r2SCAN meta-GGA predicts that TaRh<sub>5</sub>In<sub>4</sub> (P4/mmm, No. 123) (remark: metallic, and in good metals electrons carry most of the heat) has a ratio of bulk modulus to shear modulus of 2.80, a P-wave velocity V<sub>P</sub> of 4.59 km s⁻¹, a transverse sound velocity of 2.26 km s⁻¹, an average elastic wave velocity v<sub>m</sub> of 2.53 km s⁻¹, a Debye temperature T<sub>D</sub> of 297 K and a minimum lattice thermal conductivity κ<sub>min</sub> of 0.79 W/mK.

r2SCAN meta-GGA gives Sc<sub>4</sub>MgAgGa<sub>2</sub> (R-3m, No. 166) a NN Sc–Ag separation of 2.85 angstrom, a NN Sc–Ga separation of 2.88 angstrom and a NN Sc–Mg separation of 2.99 angstrom.

r²SCAN shifted to the HSE06 gap predicts that Cs<sub>2</sub>NaZrOF<sub>5</sub> (I4mm, No. 107) has a lowest photon energy with direct absorption coefficient α<sub>dir</sub> ≥ 1 μm⁻¹ of 6.74 eV, a calculated absorption edge offset above E<sub>g</sub> of 0.02 eV, a lowest photon energy with direct absorption coefficient α<sub>dir</sub> ≥ 10 μm⁻¹ of 7.60 eV, a direct contribution to the absorption coefficient at 589 nm of 0.00 per μm and a η<sub>max</sub> of an ideal 0.5 μm thick solar cell (direct transitions only) of 0.0 %.

r2SCAN meta-GGA gives PtSnO<sub>4</sub> (Cmmm, No. 65) a calculated E<sub>g</sub>^dir of 0.16 eV and a calculated band gap in the presence of spin-orbit coupling of 0.44 eV.